Q: What does r2SCAN+rVV10+SOC give for the neutral C vacancy (next to 3 Hf and 3 Ta) in VTa$_{3}$Hf$_{2}$C$_{6}$ (C2/m, #12) (supercell size: 36 atoms)?
A: The average DOS within approximately ±0.4 eV of the Fermi level is 0.306 states/eV per atom.

Q: What does DFT-HSE06 give for Zr on the Nb site (site 3 of 3) in Nb$_{7}$BaO$_{9}$ (P4/mmm, #123) (site fraction 1/14)?
A: The average DOS within approximately ±0.4 eV of the Fermi level is 0.152 states/eV per atom.

Task: estimate the DFT-PBEsol result for AuPd$_{3}$Mg$_{4}$ (R$\bar{3}$m, #166).
Answer: average DOS within approximately ±0.4 eV of the Fermi level 0.354 states/eV per atom

Q: What does r2SCAN+SOC give for Pd5AgZn4 (P4/mmm)?
A: The average DOS within approximately ±0.4 eV of the Fermi level is 0.249 states/eV per atom.

Q: What does DFT-r2SCAN give for Ti substituting for Sc in ScCu5 (F-43m) (1 in 4)?
A: The average DOS within approximately ±0.4 eV of the Fermi level is 0.511 states/eV per atom.

Task: estimate the optB88-vdW result for Ni substituting for Ir in IrRh7 (Fm-3m) (1 in 4).
Answer: average DOS within approximately ±0.4 eV of the Fermi level 1.327 states/eV per atom

Task: estimate the DFT-HSE06 result for Al$_{4}$CoRh$_{3}$ (P4/mmm, #123).
Answer: average DOS within approximately ±0.4 eV of the Fermi level 0.182 states/eV per atom, spin polarization near the Fermi level 37.71 % and largest local magnetic moment (spin contribution) 1.239 μB

Task: estimate the DFT-r2SCAN result for In substituting for Sn in Ag2HgSnSe2Te2 (Fmm2) (1 in 4).
Answer: average DOS within approximately ±0.4 eV of the Fermi level 0.238 states/eV per atom

Task: estimate the rVV10 result for the neutral Se vacancy (site 1 of 8) in Pt$_{2}$SnTiSe$_{8}$ (P3m1, #156) (supercell size: 36 atoms).
Answer: average DOS within approximately ±0.4 eV of the Fermi level 0.371 states/eV per atom

Q: What does DFT-r2SCAN give for a neutral Mn antisite on the Sc site in RuMnScSi$_{2}$ (I$\bar{4}$m2, #119) (supercell size: 25 atoms)?
A: The average DOS within approximately ±0.4 eV of the Fermi level is 0.382 states/eV per atom, the spin polarization near the Fermi level is 14.57 %, the total magnetization of the cell is 18.24 μB and the largest local magnetic moment (spin contribution) is 4.312 μB.

Task: estimate the DFT-PBEsol result for Ga$_{3}$InBa$_{2}$Ge$_{4}$ (P$\bar{4}$m2, #115).
Answer: average DOS within approximately ±0.4 eV of the Fermi level 0.368 states/eV per atom

Q: What does DFT-r2SCAN give for the neutral Nb vacancy in SnNbTa (I4mm, #107) (supercell size: 27 atoms)?
A: The average DOS within approximately ±0.4 eV of the Fermi level is 0.516 states/eV per atom.

Q: What does r2SCAN+rVV10 give for Al$_{25}$Sc$_{2}$Ti$_{9}$ (C2, #5) (two solute atoms far from each other)?
A: The average DOS within approximately ±0.4 eV of the Fermi level is 0.528 states/eV per atom.

Task: estimate the DFT (LDA) result for the neutral vanadium vacancy (site 4 of 4) in GaV$_{8}$C$_{4}$ (P$\bar{1}$, #2) (supercell size: 26 atoms).
Answer: average DOS within approximately ±0.4 eV of the Fermi level 0.747 states/eV per atom

Task: estimate the DFT-PBEsol result for ZnSc$_{3}$O (Pm$\bar{3}$m, #221).
Answer: average DOS within approximately ±0.4 eV of the Fermi level 0.479 states/eV per atom, isotropic shear modulus μ (Hill approximation) 81.98 GPa, modulus of elasticity (Hill average) 197.1 GPa, elastic constant C$_{11}$ 225.6 GPa, elastic constant C$_{12}$ 52.66 GPa and elastic constant C$_{44}$ 79.12 GPa

Task: estimate the r2SCAN+D3(BJ) result for Sb on the Sn site in Sn$_{2}$TiS$_{6}$ (P$\bar{3}$1m, #162) (16.7% Sb substitution).
Answer: average DOS within approximately ±0.4 eV of the Fermi level 0.165 states/eV per atom

Q: What does mBEEF give for Ag$_{3}$TeSe$_{4}$ (Pmn2$_{1}$, #31)?
A: The average DOS within approximately ±0.4 eV of the Fermi level is 0.398 states/eV per atom.

Q: What does DFT-r2SCAN give for Zr on the La site (18-fold site) in Co$_{4}$LaB (P6/mmm, #191) (site fraction 1/6)?
A: The average DOS within approximately ±0.4 eV of the Fermi level is 0.769 states/eV per atom, the spin polarization near the Fermi level is -49.54 %, the total magnetization of the cell is 24.23 μB and the largest local magnetic moment (spin contribution) is 1.919 μB.

Task: estimate the DFT (LDA) result for the neutral Mg vacancy in Cu$_{2}$LaMgSi$_{2}$ (C2/m, #12) (supercell size: 24 atoms).
Answer: average DOS within approximately ±0.4 eV of the Fermi level 0.426 states/eV per atom

Q: What does DFT-HSE06 give for Ga on the As site in Y$_{4}$SbAsSe$_{2}$ (P2/m, #10) (site fraction 1/4)?
A: The average DOS within approximately ±0.4 eV of the Fermi level is 0.271 states/eV per atom.

Task: estimate the r2SCAN+SOC result for a neutral Ge-on-Sn antisite (site 2 of 4) in Sn2Ge5 (P1) (28-atom cell).
Answer: average DOS within approximately ±0.4 eV of the Fermi level 0.044 states/eV per atom

Q: What does DFT-PBEsol give for IrLa$_{3}$O$_{7}$ (Cmcm, #63)?
A: The average DOS within approximately ±0.4 eV of the Fermi level is 0.411 states/eV per atom, the spin polarization near the Fermi level is -33.83 % and the largest local magnetic moment (spin contribution) is 0.821 μB.

Task: estimate the v2-sregTM result for AgS$_{2}$ (Pa$\bar{3}$, #205).
Answer: average DOS within approximately ±0.4 eV of the Fermi level 0.459 states/eV per atom

Task: estimate the DFT-PBEsol result for Si on the Ge site in Pt$_{5}$Fe$_{2}$Ge (Pbam, #55) (site fraction 1/4).
Answer: average DOS within approximately ±0.4 eV of the Fermi level 1.032 states/eV per atom, total magnetization of the cell 0.000 μB and largest local magnetic moment (spin contribution) 3.097 μB

Task: estimate the DFT-r2SCAN result for Pd on the Fe site in D019 GaFe$_{3}$ (site fraction 1/18).
Answer: average DOS within approximately ±0.4 eV of the Fermi level 0.587 states/eV per atom, spin polarization near the Fermi level -41.99 %, total magnetization of the cell 43.49 μB and largest local magnetic moment (spin contribution) 2.771 μB

Q: What does DFT-r2SCAN give for SnPt$_{8}$ (I4/mmm, #139)?
A: The average DOS within approximately ±0.4 eV of the Fermi level is 0.893 states/eV per atom.

Q: What does r2SCAN+SOC give for Bi substituting for Sn (site 2 of 4) in Sn4SiGe5 (Cm) (1 in 12)?
A: The average DOS within approximately ±0.4 eV of the Fermi level is 0.165 states/eV per atom.

Q: What does DFT-PBEsol give for a neutral Ge antisite on the Nb site (site 2 of 4) in Nb$_{8}$Ti$_{2}$Ge$_{3}$Si$_{3}$ (P1, #1) (supercell size: 32 atoms)?
A: The average DOS within approximately ±0.4 eV of the Fermi level is 0.638 states/eV per atom.

Task: estimate the DFT-r2SCAN result for MoPd2 (I4/mmm).
Answer: average DOS within approximately ±0.4 eV of the Fermi level 0.716 states/eV per atom

Q: What does vdW-DF-cx give for NiCo$_{5}$Mn$_{2}$ (Cmmm, #65)?
A: The average DOS within approximately ±0.4 eV of the Fermi level is 1.486 states/eV per atom, the spin polarization near the Fermi level is 38.14 % and the largest local magnetic moment (spin contribution) is 2.073 μB.

Q: What does r2SCAN+rVV10 give for Co on the Ni site (site 2 of 2) in Ni$_{3}$TiSi$_{8}$ (R$\bar{3}$m, #166) (site fraction 1/12)?
A: The average DOS within approximately ±0.4 eV of the Fermi level is 0.321 states/eV per atom.

Task: estimate the DFT-HSE06 result for Hg substituting for Al (site 3 of 4) in Ga4Al4N7As (Cm) (25% Hg) (remark: doubtful: the k-mesh, or the interpolation on it, may be too coarse).
Answer: average DOS within approximately ±0.4 eV of the Fermi level 0.074 states/eV per atom